First-principles data

| formula | space group | system | functional | remark | result |
|---|---|---|---|---|---|
| ZrAu5Sb | P4/mmm | on the lattice of ZrPt5Sb | DFT (r2SCAN) | - | phonon-induced electrical resistivity parallel to the basal plane at 300 K 17.84 μΩ·cm; phonon-limited electrical resistivity ρ$_c$ at 300 K 30.57 μΩ·cm; λ$_e$-ph 0.453; electron mean free path at 300 K 6.742 nm |
| Mg$_3$ZnS$_4$ | R-3m | - | DFT-PBEsol | without LO-TO splitting | highest optical phonon frequency at Γ 387 cm^-1 |